Simulation summary

Q: What does r2SCAN-D4//ωB97X-D3(BJ) give for gaseous IrS2⁺ (singlet, rearranged, cation of: iridium disulfide) (remark: a ground state's spin is unsure)?
A: The electronic energy of the triplet relative to the singlet is 0.05 eV.

Q: What does HSE06 give for Ge on Se's site in free-standing monolayer GeSe (puckered) (remark: the same atoms are lower as another defect; not checked against measurements)?
A: The formation energy when neutral (from diamond-structure Ge and solid Se) is 2.23 eV, the formation energy when neutral (Ge-rich) is 1.87 eV and the formation energy when neutral (Se-rich) is 2.59 eV.

Task: estimate the RPBE on r2SCAN+rVV10 geometries result for individual V atom on a substrate-free, vacancy-free h-BN single layer (remark: not checked against measurements; assumes that the spin changes freely).
Answer: barrier to pass through the sheet from where it lands 4.61 eV

Task: estimate the r2SCAN+rVV10 result for C$_2$H$_6$ adsorbed on dehydrated a-SiO$_2$ with strained, exposed Si sites and a free OH density of 1.4 nm⁻² (molecularly adsorbed at 0.69 per nm²) (remark: one small patch, and a learned potential made the glass; the surface is metastable, as it has a lower form).
Answer: shortest nonbonded distance from adsorbate C to surface H 2.35 Å, largest change in C-H bond length on adsorption 0.004 Å and largest change in C-C bond length on adsorption 0.001 Å

Q: What does r2SCAN+rVV10 give for the reaction SiCl2(g) → SiCl2* (addition to dangling bonds; the Si atom bridges the two sites) at two neighbouring rebonded atoms at a step's foot (bare Si and bare Si) on otherwise H-terminated Si(001)-(2×1) with rebonded SB steps (cell cross-section 4.73 nm² parallel to the surface) (remark: this method missed its lab check on barriers; no saddle was found; the barrier from the intact adsorbed state is unknown)?
A: The activation barrier (from the start of the path) is 0.00 eV.

Task: estimate the PBE0-D3(BJ)/SMD//B3LYP-D4 with no outer waters result for the aqueous conversion of [Ce(H2O)8]³⁺ (square antiprismatic, doublet) to [Ce(H2O)7]³⁺ (capped octahedral, doublet) (stoichiometry completed with H₂O(l)) (remark: not checked against measurements).
Answer: standard Gibbs energy change at 25 °C 6.1 kJ/mol

Q: What does B2GP-PLYP-D3(BJ)//ωB97X-D3(BJ) give for the reaction AlF(OH)$_2$(g) + e⁻ → AlF(OH)⁺(g) + OH⁻(g) + e⁻ (remark: not checked against measurements)?
A: The thermochemical threshold energy at 0 K is 11.63 eV.

Task: estimate the r2SCAN+rVV10 result for a Pca2_1 Hf$_{0.5}$Zr$_{0.5}$O$_2$(111) ferroelectric capacitor with Rh(111) electrodes under short-circuit boundary conditions (6 cation planes thick, ordered alloy, fcc Rh strained to fit the film, abrupt single-domain model, polarization counted from cubic fluorite, polarized from bottom to top, with one O vacancy just above cation plane 5 from the bottom (by its place in the cubic fluorite), on a site that is threefold in the bulk, one per 45 Å², neutral cell, planes counted from the interface that the polarization points away from) (remark: not checked against measurements; the defect is spread over several sites).
Answer: mean cation Bader charge in cation plane 1 2.59 e, mean cation Bader charge in cation plane 2 2.67 e, mean cation Bader charge in cation plane 3 2.67 e, mean cation Bader charge in cation plane 4 2.67 e, mean cation Bader charge in cation plane 5 2.66 e and mean cation Bader charge in cation plane 6 2.46 e

Task: estimate the B2GP-PLYP-D3(BJ)//ωB97X-D3(BJ) result for the gas-phase dissociative ionization e⁻ + Ir(EtCp)(CO)2 → Ir(CO)2⁺ + EtCp + 2 e⁻ (remark: not checked against measurements; a ground state's spin is unsure).
Answer: thermochemical threshold energy at 0 K 12.97 eV

Task: estimate the r²SCAN result for silver substituted for aluminum at the (101)[010] symmetrical tilt grain boundary in theta-CuAl$_2$ (X_Al substitutional at the GB, distance to GB plane 3.5 Å, one X atom per 0.92 nm²) (remark: not checked against measurements; a lower structure of the clean boundary exists).
Answer: segregation energy from a substitutional site in bulk CuAl2 (negative if bound) -0.05 eV

Q: What does r2SCAN ΔSCF on r2SCAN+rVV10 geometries give for a Si atom (in H8NSi3; bonded to 3 H and N; one of 2 alike) of reacted trisilylamine (split into H8NSi3 (on O) and H (on Ga)) on InGaZnO$_4$ (amorphous, 6.9 surface OH per nm²) (areal coverage of 0.86 per square nanometer) (remark: not checked against measurements; one small patch, and a learned potential made the glass; the surface is metastable, as it has a lower form; other products may be lower)?
A: The core-level Si 2p3/2 binding-energy shift (relative to Si bonded to 3 H and N in gaseous SiH3(NSi2H6)) is -1.23 eV, the initial-state part of the Si 2p3/2 shift (relative to Si bonded to 3 H and N in gaseous SiH3(NSi2H6)) is -0.29 eV and the final-state (screening) part of the Si 2p3/2 shift (relative to Si bonded to 3 H and N in gaseous SiH3(NSi2H6)) is -0.94 eV.

Q: What does r²SCAN give for a near-interface O vacancy in a-Al$_2$O$_3$/β-Ga$_2$O$_3$(-201) (0.7 Å deep in the a-Al$_2$O$_3$ layer measured from interface 2, bonded to 2 Al and 2 Ga) (remark: one site in one model; a lower structure may be missing; the same calculation in HSE06 missed its lab check)?
A: The transition level above valence band of β-Ga2O3 (+2/0) is 2.87 eV.

Q: What does r2SCAN + a Boltzmann size-effect model give for MoPt2-type Ni$_2$V ((100) single crystal, transport along [010], fully diffuse surface scattering (p = 0)) (remark: not checked against measurements; its bulk resistivity comes from a calculation that missed its lab check)?
A: The square-wire resistivity at 295 K (5 nm wide) is 27.8 μΩ cm, the square-wire resistivity at 295 K (10 nm wide) is 20.5 μΩ cm and the square-wire resistivity at 295 K (20 nm wide) is 16.9 μΩ cm.

Task: estimate the harmonic transition-state theory on rev-vdW-DF2 result for the reaction Ru(chd)(CO)3* → Ru(CO)3* + chd* on Ru(0001) precovered with 7.5 NH per nm² (1.59 nm² cell, chd: 1,3-cyclohexadiene) (remark: this method missed its lab check on clean surfaces' barriers; only an estimate, as no saddle converged; may be too fast, as any rise to the separated fragments isn't counted).
Answer: log10 of the forward rate constant in s⁻¹ (200 °C) -4.0, log10 of the forward rate constant in s⁻¹ (300 °C) -0.6, log10 of the forward rate constant in s⁻¹ (400 °C) 1.8 and log10 of the reaction probability per collision from the gas (300 °C, if the layer doesn't block it) 0.0

Q: What does r2SCAN+rVV10 give for the reaction CH3* → CH2* + H* (decomposition of an adsorbed fragment; the group's H moves to a surface C atom that is bonded to its site) at two bonded surface atoms (Si-CH3 and bare C) on otherwise H-covered 4H-SiC(11-20) (1.07 nm² cell)?
A: The length of the new H-C bond in the product is 1.10 Å.

Q: What does one-shot HSE06 on r2SCAN+rVV10 orbitals and geometries give for a free-standing (001) film of 6 cation layers cut from monoclinic (P21/c) Hf0.5Zr0.5O2 (Hf and Zr in alternate planes, bare) (remark: not checked against measurements; the k-mesh can miss a band edge)?
A: The ionisation energy (face with the higher vacuum level) is 8.08 eV, the ionisation energy (face with the lower vacuum level) is 7.98 eV, the electron affinity (face with the higher vacuum level) is 3.00 eV, the electron affinity (face with the lower vacuum level) is 2.90 eV and the calculated band gap (counting any surface states) is 5.08 eV.

Q: What does HSE06 on r2SCAN geometries give for the 30° Shockley partial in BP in F-43m (Burgers vector 1/6⟨112⟩, line along ⟨110⟩, glide plane (111), core structure: shuffle set, without the glide set's core column, dipole array with cores 15 Å apart) (remark: this method missed its lab check)?
A: The highest filled level above the bulk valence band (over both cores, with a bulk gap of 1.96 eV) is 0.42 eV and the lowest empty level above the bulk valence band (over both cores, with a bulk gap of 1.96 eV) is 1.10 eV.

Task: estimate the DD-PBE0 on r2SCAN+rVV10 cells result for hydrogenated amorphous silicon carbide (SiC:H) with 42% H (remark: the glass is a bond-switching model).
Answer: calculated gap with tail states 4.37 eV

Task: estimate the ωB97M(2)//PBE0-D3(BJ) result for the gas-phase reaction HfCl2(NH2)2 → HfCl(NH2)2 + Cl (remark: not checked against measurements).
Answer: bond dissociation enthalpy at 298 K 517.3 kJ/mol

Task: estimate the ωB97M-V without VV10//ωB97X-D3(BJ) result for gaseous tmeda (name: tetramethylethylenediamine).
Answer: dipole moment 0.63 D and mean static electronic polarizability 14.6 Å³

Task: estimate the r²SCAN result for an In atom (bonded to 5 O; 3.09 Å from the defect) at interstitial H (charge -1; as H on metal; nearest metals In at 1.7 Å, In at 2.1 Å, In at 3.1 Å, Ga at 3.2 Å and Ga at 3.4 Å) in amorphous In-Ga-Zn oxide (In:Ga:Zn = 4:1:1) (remark: such values missed their lab check, which had only other elements; a learned potential made the glass; usually not the lowest form at this charge).
Answer: quadrupole coupling C_Q of ¹¹⁵In 225 MHz and field-gradient asymmetry η 0.63

Task: estimate the ωB97M-V//ωB97X-D3(BJ) result for the gas-phase dissociation GaHBr⁺ → GaBr⁺ + H (remark: not checked against measurements).
Answer: dissociation energy at 0 K 3.17 eV

Task: estimate the HSE06 result for the Sn vacancy in rutile SnO$_2$ in P4$_2$/mnm, tetragonal (charge -3, spin 1/2, about C1 symmetry, nucleus: Sn with 6 O at 1.94 to 2.10 Å, 4.74 Å from the atom with the most spin).
Answer: net spin on the atom (in its Voronoi cell) 0.000 electrons

Task: estimate the ωB97M-V//PBE0-D3(BJ) result for the gas-phase reaction Bi(OEt)3 → Bi(OH)(OEt)2 + C2H4 (remark: not checked against measurements).
Answer: activation enthalpy at 298 K (one step) 252.8 kJ/mol, Gibbs energy of activation at 298 K and 1 bar (one step) 251 kJ/mol, Gibbs energy of activation at 500 K and 1 bar (one step) 250 kJ/mol and Gibbs energy of activation at 700 K and 1 bar (one step) 249 kJ/mol

Task: estimate the harmonic transition-state theory on RPBE//rev-vdW-DF2 result for the reaction Ta(CO)2* → Ta(CO)* + CO* on Si-terminated TaSi2(10-12) (remark: the surface itself rearranges; the barrier may be too low, as DFT didn't follow the whole path).
Answer: log10 of the backward rate constant in s⁻¹ (300 °C, per site at unit coverages) 10.1

Q: What does r2SCAN+rVV10//rev-vdW-DF2 give for RuSi(110) (CsCl type, Ru/Si-terminated): cyclo[C(CH$_2$CH$_3$)(SiCl$_3$)CHCHCHCH]* → cyclo[C(CH$_2$CH$_3$)(SiCl$_2$)CHCHCHCH]* + Cl* (remark: the same calculation in rev-vdW-DF2 missed its lab check)?
A: The activation barrier from the adsorbed reactant is 0.62 eV and the energy of the transition state relative to the gas-phase reactant is -0.46 eV.

Measurements on BeRh (Pm-3m) find a = 2.74 Å (B2).
Q: What does RPBE give for B2 BeRh?
A: The lattice constant a is 2.7981 Å.

Q: What does RPBE give for the Re–vacancy pair in α-Ti in P6$_3$/mmc, hexagonal (in the most stable geometry along its diffusion pathway) (remark: a rival form or path lies close; the same calculation in PBEsol missed its lab check)?
A: The lowest principal value of the elastic dipole (positive if it expands the crystal) is -15.0 eV, the middle principal value of the elastic dipole (positive if it expands the crystal) is -10.6 eV and the highest principal value of the elastic dipole (positive if it expands the crystal) is 2.3 eV.

Task: estimate the ωB97M-V//PBE0-D3(BJ) result for the gas-phase reaction AlH3(C2H4) → AlH3 + C2H4 (remark: this method missed its lab check).
Answer: bond dissociation enthalpy at 298 K 45.2 kJ/mol, Gibbs energy of reaction at 298 K and 1 bar 9 kJ/mol, Gibbs energy of reaction at 500 K and 1 bar -15 kJ/mol and Gibbs energy of reaction at 700 K and 1 bar -38 kJ/mol

Q: What does HSE06 give for an O-on-N antisite defect in Si$_2$N$_2$O in Cmc2$_1$, orthorhombic (most favourable atomic arrangement for each defect charge) (remark: not checked against measurements)?
A: The lowest principal value of the elastic dipole (positive if it expands the crystal) (charge -1, Fermi level at the valence band top) is -9.8 eV, the middle principal value of the elastic dipole (positive if it expands the crystal) (charge -1, Fermi level at the valence band top) is 2.4 eV and the highest principal value of the elastic dipole (positive if it expands the crystal) (charge -1, Fermi level at the valence band top) is 11.3 eV.

Task: estimate the RPBE on rescaled r2SCAN geometries result for a freestanding (100) thin film (t = 0.77 nm) of Ir in Fm-3m, cubic (d = 4 ML, current parallel to [011], T = 300 K) (remark: not checked against measurements).
Answer: ballistic conductance per width 21.9 G₀/nm, ballistic conductance per cross-sectional area 2.19 ×10¹⁵ S/m², ratio to the bulk's ballistic conductance per area 1.10 and ratio to the bulk's conductivity (at the same constant relaxation time) 0.761

Q: What does r2SCAN (VASP) give for Ag-site Pt at the (111) ISF in Ag in Fm-3m, cubic (remark: not checked against measurements)?
A: The segregation energy (on the site nearest the fault plane, negative if bound) is 0.025 eV and the segregation energy (on the lowest site near the fault, negative if bound) is -0.001 eV.